Calculated properties

P at the coincidence interface of Cu(111) with Ta-terminated trigonal Ta2N(0001), most stable site, one solute atom per 0.72 nm², matched at 13:9 surface cells, rotated by 13.9°, Ta2N strained by -1.2% and -1.2% / r²SCAN (remark: an idealized interface, with no sites tried inside the Ta2N) / closest P-Cu separation at the solute atom: 2.28 angstrom / closest P-Ta separation at the solute atom: 2.45 angstrom / P solute charge from Bader analysis: -0.68 e / Voronoi volume of the P solute: 10.7 Å^3
P substituting for Al at the coincidence interface of Al-terminated θ-CuAl2(001) with TiN(001), most stable site, solute coverage 1 atom per 0.72 nm², 1:4 coincidence cell, 0° rotation, TiN strained 0.3% and 0.3% / r²SCAN (remark: an idealized interface, with no sites tried inside the TiN) / closest P-Cu separation at the solute atom: 2.45 angstrom / closest P-Al separation at the solute atom: 2.49 angstrom / closest P-Ti separation at the solute atom: 2.85 angstrom / closest P-N separation at the solute atom: 3.07 angstrom / Voronoi volume of the P solute: 16.1 Å^3